Calculated properties

r2SCAN-L gives IrNiSi (P4/nmm) a calculated band gap of 0.00 eV.
r2SCANh predicts that arsenic trisulfide (P21/m) (constrained to the Sb2S3 lattice) has a calculated band gap of 0.97 eV. Experimentally, unstrained As2S3 (monoclinic, P21/c) has a band gap of 2.5 eV.
hybrid DFT (HSE06) gives copper(II) selenide (C2/m) a calculated band gap of 0.00 eV.
GW (G₀W₀@r2SCAN) predicts that MgPbZn4Te6 (P3m1) (constrained to the MgHgZn4Te6 lattice) has a calculated band gap of 1.55 eV.
rev-vdW-DF2 predicts that V3ZrS3Se5 (Cm) has a calculated band gap of 0.00 eV.
hybrid DFT (HSE06) predicts that epsilon-iron ([1-100] axis strained by +3%, remaining dimensions unchanged) has a calculated band gap of 0.00 eV. Experimentally, unstrained Fe (Im-3m) has a band gap of 0 eV (a metal, no gap).
MS-PBEl predicts that Zr3As4 (I-43d) has a calculated band gap of 0.00 eV.
hybrid DFT (HSE06) predicts that SrMnSn (P4/nmm) (at p = 0.5 GPa) has a calculated band gap of 0.23 eV.
DFT-PBEsol gives TiWMoCo (Imm2) ([010] axis strained by +1%, remaining dimensions unchanged) a calculated band gap of 0.00 eV.
DFT-PBEsol gives Ba6Pd5O15 (R32) (remark: doubtful: a missing or small moment may come from starting with too little spin, or none) a calculated band gap of 0.00 eV.
hybrid DFT (HSE06) predicts that Nb2VCr (P4/mmm) (constrained to the Nb2VMo lattice) has a calculated band gap of 0.00 eV.
DFT-PBEsol gives MgCdMn4S2Se4 (P1) (on the lattice of MgCdZn4S2Se4) a calculated band gap of 0.00 eV.
M11-L predicts that YRu (Pm-3m) (-1.5% uniaxial deformation along [111]) has a calculated band gap of 0.00 eV.
evGW0@r2SCAN gives CsAlS2 (C2/c) (-0.75% uniaxial deformation along [010]) a calculated band gap of 5.65 eV.
HSE06+D3 gives Zr3TiS8 (R-3m) (at 3 GPa) a calculated band gap of 0.91 eV.
DFT (r2SCAN) gives Pb2HgSnS4 (R-3m) a calculated band gap of 0.46 eV.